First-principles data

Calculations on ZrC$_{2}$O$_{5}$ [P-1] with r2SCAN+rVV10 yield a theoretical density of 3.31 g/cm^3, an E$_{compound}$ − E$_{competing}$ phases of 96 meV atom⁻¹, a cohesive energy (E$_{coh}$) of 6.56 eV/atom and a DOS(E$_{F}$) of 0.01 per eV per atom.
With r2SCAN meta-GGA, we obtain for SrY$_{3}$HfN$_{5}$ [P3m1] a theoretical density of 6.83 g/cm^3, an E$_{compound}$ − E$_{competing}$ phases of 110 meV atom⁻¹ and a cohesive energy (E$_{coh}$) of 6.16 eV/atom.
Calculations on ThAg2P2 [P-3m1] with r2SCAN meta-GGA yield a theoretical density of 8.03 g/cm^3, an E$_{compound}$ − E$_{competing}$ phases of 2 meV atom⁻¹ and a cohesive energy (E$_{coh}$) of 4.46 eV/atom.
With r2SCAN meta-GGA, we obtain for Hf$_{4}$Zr$_{3}$N [P6$_{3}$22] a theoretical density of 10.25 g/cm^3, an E$_{compound}$ − E$_{competing}$ phases of 24 meV atom⁻¹, a cohesive energy (E$_{coh}$) of 6.43 eV/atom and a DOS(E$_{F}$) of 0.61 per eV per atom.
Calculations on In2B3 [C2/m] with r2SCAN meta-GGA yield a theoretical density of 5.52 g/cm^3, a cohesive energy (E$_{coh}$) of 4.65 eV/atom and a DOS(E$_{F}$) of 0.08 per eV per atom.
With r2SCAN+U, we obtain for YVO$_{3}$ [Pnma] a theoretical density of 5.53 g/cm^3 and an E$_{compound}$ − E$_{competing}$ phases of -48 meV atom⁻¹.
With r2SCAN meta-GGA, we obtain for ordered Mn$_{2}$Ga$_{0.5}$Al$_{2.5}$ [C2/m] a theoretical density of 4.66 g/cm^3, an E$_{compound}$ − E$_{competing}$ phases of 67 meV atom⁻¹, a cohesive energy (E$_{coh}$) of 3.58 eV/atom and a DOS(E$_{F}$) of 0.42 per eV per atom.
With r2SCAN meta-GGA, we obtain for MoH2F8 [P1] a theoretical density of 2.76 g/cm^3, an E$_{compound}$ − E$_{competing}$ phases of 39 meV atom⁻¹ and a cohesive energy (E$_{coh}$) of 3.85 eV/atom.
Calculations on MnIr$_{4}$Ga [P-6m2] with r2SCAN meta-GGA yield a theoretical density of 17.59 g/cm^3, an E$_{compound}$ − E$_{competing}$ phases of 165 meV atom⁻¹, a cohesive energy (E$_{coh}$) of 5.94 eV/atom and a DOS(E$_{F}$) of 0.86 per eV per atom.
Calculations on Mg$_{2}$CrAu [P2$_{1}$/m] with r2SCAN meta-GGA yield a theoretical density of 6.89 g/cm^3, an E$_{compound}$ − E$_{competing}$ phases of 52 meV atom⁻¹, a cohesive energy (E$_{coh}$) of 2.91 eV/atom and a DOS(E$_{F}$) of 0.35 per eV per atom.
Calculations on Cs$_{2}$RuH$_{8}$ [C2/c] with r2SCAN meta-GGA yield a theoretical density of 3.66 g/cm^3, an E$_{compound}$ − E$_{competing}$ phases of -57 meV atom⁻¹ and a cohesive energy (E$_{coh}$) of 2.66 eV/atom.
Calculations on Ca3Co2O5 [Pmn21] with r2SCAN+U yield a theoretical density of 4.05 g/cm^3 and an E$_{compound}$ − E$_{competing}$ phases of 16 meV atom⁻¹.